{"formula": "Ta2O5", "sg": "Cmmm", "case": "starting from the P2/m structure", "xc": "BEEF-vdW", "energy relative to the Cmmm phase [meV per atom]": 0.00}
{"formula": "V4C3", "sg": "R-3m", "xc": "HSE12s", "remark": "doubtful: it includes the strain energy of another functional's geometry", "energy relative to the Cmmm phase [meV per atom]": -7.22}
{"formula": "L10 TiIr", "xc": "RPA@r2SCAN", "energy relative to the Cmmm phase [meV per atom]": 11.15}
{"formula": "VAl", "sg": "Pmma", "xc": "rSCAN", "remark": "doubtful: it includes the strain energy of another functional's geometry", "energy relative to the Cmmm phase [meV per atom]": 25.96}
{"formula": "WMo", "sg": "P21/m", "xc": "EAM (force field)", "energy relative to the Cmmm phase [meV per atom]": -0.75}
{"formula": "NbW", "sg": "Fd-3m", "xc": "HSE", "remark": "doubtful: it includes the strain energy of another functional's geometry", "energy relative to the Cmmm phase [meV per atom]": -19.57}